Calculated properties

When CdSiF6 in R-3, #148 (+2% (10-10) biaxial strain) is calculated with SevenNet-0 (machine-learned potential), the wavenumber of the lowest-lying optical phonon at the Brillouin zone centre (negative if imaginary) is 88.94 cm⁻¹.
When SnPbSi2O8 in C2/m, #12 is calculated with r²SCAN, the wavenumber of the lowest-lying optical phonon at the Brillouin zone centre (negative if imaginary) is 96.42 cm⁻¹.
We ran PET-MAD-S 1.6 (machine-learned potential) on La2ZnIn in Pmm2, #25 and found that its wavenumber of the lowest-lying optical phonon at the Brillouin zone centre (negative if imaginary) is 39.57 cm⁻¹.
We ran PBEsol on Hf3Zn2Ga in P4/mmm, #123 and found that its wavenumber of the lowest-lying optical phonon at the Brillouin zone centre (negative if imaginary) is 71.64 cm⁻¹, its phonon contribution to the basal-plane electrical resistivity at room temperature is 26.82 μΩ cm, its c-axis electron-phonon resistivity at room temperature is 53.60 μΩ cm, its electron-phonon interaction constant lambda is 0.462 and its electron mean free path λ (300 K) is 4.546 nm.
When ordered BeS0.2Te0.8 in R3m, #160 (+2% (10-10) biaxial strain) is calculated with GFN1-xTB (tight binding), the wavenumber of the lowest-lying optical phonon at the Brillouin zone centre (negative if imaginary) is 57.13 cm⁻¹.
We ran PBEsol on YNbS4 in P2/c, #13 and found that its wavenumber of the lowest-lying optical phonon at the Brillouin zone centre (negative if imaginary) is 70.09 cm⁻¹.
We ran PET-OMAD-S (machine-learned potential) on CsAlSi in P63/mmc, #194 and found that its wavenumber of the lowest-lying optical phonon at the Brillouin zone centre (negative if imaginary) is 38.15 cm⁻¹.
We ran MACE-MPA-0 (machine-learned potential) on NbSe in P-6m2 (on the lattice of NbS) and found that its wavenumber of the lowest-lying optical phonon at the Brillouin zone centre (negative if imaginary) is 290.8 cm⁻¹.